Computed values

Within GGA-PBEsol, CaEu₅Zn₄Ga₂ [I4/mmm] is found to have an energy of mixing ΔE_mix (reference states: Ca₃Zn₂Ga and Eu₃Zn₂Ga, both in space group P4/mmm) of -1.773 meV atom⁻¹, a Poisson's ratio (Voigt–Reuss–Hill average) of 0.236, a vL (polycrystal) of 3.341 km s⁻¹, a transverse sound velocity vt of the polycrystalline aggregate of 1.964 km s⁻¹ and a Debye temperature from elastic constants of 224.1 K.